formula & system & functional & remark & electric quadrupole interaction constant C_Q(⁶⁷Zn) [MHz] \\
\hline
a-InGaZnO₄ model prepared by cooling at 270 K/ps & Zn atom (bonded to 4 O; 3.28 Å from the defect) at interstitial H (charge -1; as H on metal; nearest metals In at 1.8 Å, In at 2.8 Å, Zn at 3.1 Å, Ga at 3.1 Å and Zn at 3.3 Å) & LAK on r2SCAN geometries & such values missed their lab check; a learned potential made the glass; usually not the lowest form at this charge & 22.2 \\